Simulation summary

O-deficient site (V_O) with added S close to the a-HfO$_2$/a-In$_2$O$_3$ interface, 0.6 Å into the amorphous In2O3 from interface 1 | TASK (remark: one site in one model; a metastable level in HSE06; the glass itself may hold the carrier; the passivant doesn't stay bonded at the defect; includes a wider rearrangement of the stack; the same calculation in HSE06 missed its lab check) | +6/+4 CTL referenced to the VBM of amorphous In$_2$O$_3$: 1.31 eV
beta-Si$_3$N$_4$, Os substituting for Si (Os$_\text{Si}$), charge +2, spin 1, about Cs symmetry, nucleus: Si with 4 N at 1.70 to 1.78 Å, 2.96 Å from the atom with the most spin | DD-PBE0 on HSE06 geometries (remark: the ground state is unsure) | Voronoi spin population of the atom: 0.011 electrons
monoclinic HfO2 [P21/c], Al on Hf's site next to W on Hf's site, charge -1, spin 1, about C1 symmetry, nucleus: O with 2 Hf at 2.04 to 2.11 Å and 1 W at 2.08 Å, 2.08 Å from the atom with the most spin | HSE06 | ¹⁷O principal hyperfine coupling constant (smallest in magnitude): 2.83 MHz | principal component of A(¹⁷O) with the second-largest magnitude: -3.97 MHz | ¹⁷O HFC principal value A$_{ii}$ (greatest in magnitude): 7.04 MHz | core contribution to the ¹⁷O Fermi contact term: 2.28 MHz
bare 4H-SiC(11$\bar{2}$0) with adsorbed SiH$_2$Cl$_2$, coverage 0.93 per nm², intact | r²SCAN+rVV10 (remark: this method missed its lab check; at best metastable, as a reacted form is lower in r2SCAN+rVV10) | E$_{slab}$+ads − E$_{slab}$ − E$_{ads}$,free: -0.75 eV
Si dangling bond with two C back-bonds and one N back-bond near the nitridated SiO$_2$/4H-SiC(11$\bar{2}$0) interface, 0.6 Å into the 4H-SiC from interface 1, total charge 0, reaction: Si• + H2O → Si-OH + H | r2SCAN (remark: one path at one site in one model; the bonds that change differ from those named; not checked against measurements) | E$_{TS}$ relative to neutral DB + H$_2$O(g): 0.60 eV | relative energy of the final state (zero: separated neutral dangling bond and H$_2$O gas molecule): -0.28 eV
aqueous conversion of [Au(C2H3O2)2(H2O)2]⁺ (square planar, singlet, ligand bound by 2 carboxyl O) to [Au(C2H3O2)(C2H4O2)(OH)(H2O)]⁺ (square planar, singlet, ligand bound by 2 carboxyl O, protonated at carboxyl O), balanced by liquid water; ligand, in any protonation state: acetate | LC-ωPBE-D3(BJ)/SMD//B3LYP-D4 with no outer waters (remark: not checked against measurements) | standard Gibbs energy change (ΔG°, 25 °C): 16.3 kJ/mol
amorphous InGaZnO_x (In/Ga/Zn molar ratio 2/3/1), O atom (neighbours Ga at 1.83 Å (which has 4 O), In at 2.07 Å (6 O), In at 2.19 Å (5 O)), defect-free, quenched sample 6, 1 eV broadening, energy scale calibrated to ZnO's measured peak | r²SCAN with a full core hole (remark: such values missed their lab check; a learned potential made the glass) | O K-edge absorption onset at a cross section of 0.25 Mb: 531.74 eV | O K-edge XAS centroid (528–548 eV): 538.63 eV | position of the 1st of 5 absorption peaks at the O K edge: 533.5 eV | position of the 2nd of 5 oxygen K-edge absorption peaks: 534.8 eV | O K-edge absorption peak energy (3rd of 5 peaks): 538.7 eV | energy position of peak 4 of 5 in the O K-edge X-ray absorption near-edge structure: 541.5 eV
AlH$_3$* → AlH$_2$* + H* on Al/Ru-terminated RuAl(110) | rev-vdW-DF2 | d$_{TS}$(Al-H), breaking bond: 2.45 Å | ν‡ (magnitude of the imaginary frequency, fixed slab): 376 cm^-1 | Q$_{ads}$^TS (Bader, net): 0.60 e | E$_{ZPE}$(TS) − E$_{ZPE}$(IS): -0.04 eV
bixbyite-structure In$_2$O$_3$(111) surface hydroxylated with 3.4 bridge-bonded OH per nm², reaction O-In(acac)2* + H2O → O-In(OH)(acac)* + Hacac (co-reactant's ligand exchange; following O-H* + In(acac)3 → O-In(acac)2* + Hacac; the grafted In is bonded to one O and one OH of the surface), 1.78 nm² cell | rev-vdW-DF2//r²SCAN+rVV10 (remark: r2SCAN+rVV10 missed its lab check on barriers; a higher saddle may lie on the way; a lower path may exist; the barrier may be largely the molecule's release from another site) | forward reaction barrier from the adsorbed state: 1.34 eV | E$_{TS}$ relative to separated reactants: 0.23 eV | reverse activation barrier measured from the adsorbed final state: 0.46 eV | overall energy barrier including desorption (largest rise from any state to a later one): 2.13 eV
surface reaction Co(tmeda)Cl$_2$(a) + SiH$_3$(a) → Co(tmeda)Cl(a) + SiH$_3$Cl(a) on a slab of Co/Si-terminated CoSi$_2$(110), tmeda: tetramethylethylenediamine | r²SCAN+rVV10//rev-vdW-DF2 (remark: the same calculation in rev-vdW-DF2 missed its lab check; only an estimate, as no saddle converged; further bonds break past the saddle; the top lies below the separated reactants or products) | E$_a$ relative to separately adsorbed reactants: 0.24 eV
gaseous Pt(CO)2(PMe3), name: dicarbonyl(trimethylphosphine)platinum | G0W0@ωB97X-D3(BJ)//ωB97X-D3(BJ) (remark: not checked against measurements) | E$_B$ of occupied level 7 (numbered from the HOMO, degenerate levels grouped): 12.4 eV | E$_B$ of occupied level 8 (numbered from the HOMO, degenerate levels grouped): 14.2 eV | E$_B$ of occupied level 9 (numbered from the HOMO, degenerate levels grouped): 14.6 eV | E$_B$ of occupied level 10 (numbered from the HOMO, degenerate levels grouped): 15.1 eV | E$_B$ of occupied level 11 (numbered from the HOMO, degenerate levels grouped): 15.2 eV | E$_B$ of occupied level 12 (numbered from the HOMO, degenerate levels grouped): 15.3 eV
cubic BAs [F-43m], C on As's site next to a vacancy of B, in its lowest form at each charge | DD-r²SCAN (remark: the spin is unsure; not checked against measurements) | (0/-1) CTL above the VBM: 0.55 eV | pressure coefficient of ε(0/-1) − E$_V$: 2 meV/GPa | pressure coefficient of the (0/-1) transition level relative to the conduction band, as depth below the CBM: -8 meV/GPa
gaseous InH(OMe), name: hydrido(methoxo)indium | binary-encounter-Bethe (BEB) theory on G0W0 levels//ωB97X-D3(BJ) (remark: not checked against measurements) | E(σ$_{max}$) for electron-impact ionization: 78 eV
surface reaction CH$_3$CCH* → CH$_3$CC* + H* over θ-CuAl$_2$(101) (Al/Cu termination) | optB88-vdW//rev-vdW-DF2 (remark: the same calculation in rev-vdW-DF2 missed its lab check) | energy barrier for the surface reaction from the adsorbed initial state: 1.74 eV | TS energy vs. gas-phase reactant: -0.21 eV
ZnSe, N substituting for Se (N$_\text{Se}$), charge -1, atom: Zn with 1 N at 1.96 Å and 3 Se at 2.55 Å, 2.0 Å from the defect | r2SCAN | Zn Bader charge q (ground state): 0.92 e | shift in the QTAIM atomic charge of Zn from its value in the defect-free crystal: 0.11 e
ZnO, Ru substituting for Zn (Ru$_\text{Zn}$), net spin 1 μB at charge +3 and 0 μB at charge +2 | HSE06 (remark: such values missed their lab check) | emission FWHM at 0 K for electron capture in charge state +3: 0.45 eV
cyclo[C(CH$_3$)CH$_2$CH$_2$CHCH] ring on Si-terminated ZrSi$_2$(021) with lattice constants c < a < b | rev-vdW-DF2 (remark: this method missed its lab check) | formation energy referenced to gas-phase CH$_4$ and H$_2$: 4.55 eV
surface reaction CH$_3$CH$_2$CH* → CH$_3$CH$_2$C* + H* over η2-CuAl(001) (Al/Cu termination, b < c < a setting) | rev-vdW-DF2 (remark: not checked against measurements) | ΔE$_{rxn}$ (species adsorbed separately): 0.55 eV
NH$_3$-aided aqueous reaction of water with the SiGe model cluster Ge(SiH$_3$)$_3$-SiH$_3$ that breaks the Ge–Si bond, 3 further explicit waters, etchant at 1 mol/L, direct path with no adduct | r²SCAN-D4/SMD//B3LYP-D4 (remark: this method missed its lab check) | G$_{rel}$ of the reactant complex (RC) at 25 °C, with the infinitely separated reactants set to zero: 32.2 kJ/mol | Gibbs energy at 25 °C of transition state 1 (Ge–O formation with Ge–Si scission) with respect to the infinitely separated reactants: 173.0 kJ/mol | G(intermediate) − G(separated reactants) at 25 °C (bond broken, new group on the center): 152.8 kJ/mol | Gibbs free energy change from the isolated reactants to the second transition state (hydrogen transfer) at 25 °C: 149.4 kJ/mol | G$_{rel}$ of the product complex (25 °C, reference: infinitely separated reactants): 52.7 kJ/mol
α-cristobalite SiO$_2$ (101) with silanol number α$_{OH}$ = 4.9 nm⁻² (single silanols), O atom (in C3H9O4Si; bonded to O and Si; accepting an H bond from O) of the adsorbed product of the step O-SiHMe(OEt)* + O3 → O-SiMe(OEt)(OOOH)* (earlier: SiHMe(OEt)2 binds at O-H and loses OEt as EtOH), coverage 0.61 per nm² | r²SCAN ΔSCF on r²SCAN+rVV10 geometries (remark: not checked against measurements; the product may have lower forms; less sure, as electrons probably drifted into a level that the hole pulls down) | O 1s binding energy shift relative to O bonded to O in gas-phase O$_3$: -2.97 eV | final-state contribution to the O 1s core-level shift relative to O bonded to O in gas-phase O$_3$: -1.79 eV
O_i near the a-Al$_2$O$_3$/a-InGaZn$_4$O$_7$ interface, 0.7 Å into the amorphous Al2O3 from interface 1, bonded to 1 Al + 3 Zn at charge +1, bonded to 1 Al + 1 Ga + 1 Zn at charge -2 | HSE06 (remark: one site in one model; the defect moves or rebonds away from this site; not converged with the cell's size; this method missed its lab check) | 0/-2 CTL referenced to the VBM of amorphous InGaZn$_4$O$_7$: 1.30 eV | conduction band minimum of amorphous InGaZn$_4$O$_7$ minus the (0/-2) charge transition level: 1.17 eV | 0/-2 CTL referenced to the VBM of amorphous Al$_2$O$_3$: 1.19 eV | conduction band minimum of amorphous Al$_2$O$_3$ minus the (0/-2) charge transition level: 4.25 eV
AlN, Cd substituting for Al (Cd$_\text{Al}$), charge 0, spin 1/2, about C3v symmetry, nucleus: Al with 4 N at 1.89 to 1.90 Å, 2.8 Å from the atom with the most spin | HSE06 (remark: the isotropic part lacks core polarization) | ²⁷Al Fermi contact coupling A$_{iso}$: 5.39 MHz | ²⁷Al anisotropic hyperfine constant b (A∥ = a + 2b): 0.34 MHz
a-In-Ga-O (cation ratio In:Ga = 1:2), O atom (bonded to 1 In and 2 Ga at 1.82 to 2.30 Å), defect-free, quenched sample 3 | HSE06 on r²SCAN geometries (remark: such values missed their lab check; a learned potential made the glass) | C_Q(¹⁷O): 2.64 MHz
β-PbF$_2$(111) surface, reaction Pb* + 2 F* + 2 NH3(g) → Pb vacancy + PbF2(NH3)2(g) at a top Pb atom (originally bonded to 7 F), 1.35 nm² cell | r²SCAN+rVV10 (remark: not checked against measurements; the vacancy's form may be peculiar to r2SCAN+rVV10) | ΔE$_{rxn}$ per atom removed (overall reaction): 1.18 eV
hexagonal AuSn(10$\bar{1}$0) surface [P6$_3$/mmc], NiAs-type structure, 18.9 Å slab, cut between atomic planes 1.26 Å apart, with Sn outermost on both sides, reconstructed in a cell of 4.36 × 11.21 Å | r2SCAN | vacuum work function: 4.32 eV
SF$_6$ on clean Al(111), coverage 0.91 per nm², intact | r²SCAN+rVV10 (remark: at best metastable, as a reacted form is lower in r2SCAN+rVV10) | shortest adsorbate-surface F(ads)···Al(surf) contact (non-bonded): 3.53 Å | maximum change in S–F bond length upon adsorption: 0.004 Å
cubic Mo [Im$\bar{3}$m], random substitution of molybdenum by zirconium, 3.0 per 100 lattice sites | r²SCAN on PBEsol geometries | DOS at E$_F$: 0.49 states/(eV atom)
amorphous InGaZnO4, O vacancy holding one H (charge 0; with one electron trapped on metals) | r2SCAN (remark: not checked against measurements; a learned potential made the glass; such forms are almost never the stable ones; most sites may ionize in a larger cell; some sites aren't minima in HSE06; some sites ionize in HSE06; some sites have a separate and much higher structure than the next lower charge's) | σ of the entire EPR pattern (In, Ga and H hfs), avg. of 34 sites: 314.1 mT | narrowest overall EPR linewidth (standard deviation) from In, Ga and H hyperfine interactions across 34 sites: 9.8 mT | standard deviation σ of the entire electron paramagnetic resonance spectrum due to indium, gallium and hydrogen hyperfine splittings, largest of 34 sites: 789.6 mT | 1σ dispersion across 34 sites of the root-mean-square width of the complete electron paramagnetic resonance spectrum from In, Ga and H hyperfine couplings: 232.1 mT
InGaAs$_2$, As PKA, CuAu-ordered zinc blende structure, bonded to 2 Ga and 2 In, 144-atom cell at 0 K, kicked along [1 -0.15 -0.7], 42° from pointing at a bonded neighbour, on a line that passes 1.1 Å from the As atom 4.2 Å ahead | r²SCAN molecular dynamics (remark: not checked against measurements; from the kinematics of one head-on collision with a free atom) | threshold H ion energy for any lasting displacement damage: 286 eV | threshold He ion energy for any lasting displacement damage: 77.9 eV | threshold B ion energy for any lasting displacement damage: 34.0 eV | threshold F ion energy for any lasting displacement damage: 23.2 eV | threshold Ar ion energy for any lasting displacement damage: 16.5 eV | threshold As ion energy for any lasting displacement damage: 15.0 eV
diamond (110) face with all other surface sites capped by H atoms, reaction CH3* + H* → CH4(g) (recombinative desorption) at two bonded surface atoms (C-CH3 and C-H), 1.07 nm² cell | RPBE//r²SCAN+rVV10 (remark: r2SCAN+rVV10 missed its lab check on barriers; a higher saddle may lie on the way; the saddle covers only part of the step) | energy barrier measured from the start of the path: 2.62 eV | reverse activation barrier measured from the adsorbed final state: 1.38 eV
elementary step SiH$_2$Br* + * → SiH$_2$* + Br* on Mo$_5$Si$_3$(110) with Si termination | harmonic transition-state theory on rev-vdW-DF2 (remark: this method missed its lab check on barriers) | log10 of the rate constant of the forward reaction in s⁻¹ at 200 °C: 5.1 | log10 of the rate constant of the forward reaction in s⁻¹ at 300 °C: 6.4 | log10 of the rate constant of the forward reaction in s⁻¹ at 400 °C: 7.4 | 300 °C reverse rate constant per site at unit coverages, log10(k/s⁻¹): 3.6
amorphous In-Ga-Zn oxide (In:Ga:Zn = 3:1:1), O atom (neighbours Ga at 1.98 Å (which has 4 O), In at 2.05 Å (4 O), In at 2.06 Å (5 O), Zn at 2.11 Å (4 O); 1.87 Å from the defect) at an O vacancy (charge +2; the missing O was bonded to 3 In and 1 Zn; nearest metals Zn at 2.1 Å, In at 2.3 Å, In at 2.4 Å, In at 2.6 Å and Ga at 3.8 Å) | LAK ΔSCF on r²SCAN geometries (remark: not checked against measurements; a learned potential made the glass; without the cell's charged background, about 0.2 eV higher per unit of positive charge) | O 1s XPS binding energy shift vs. the mean over O atoms in the defect-free film: 1.49 eV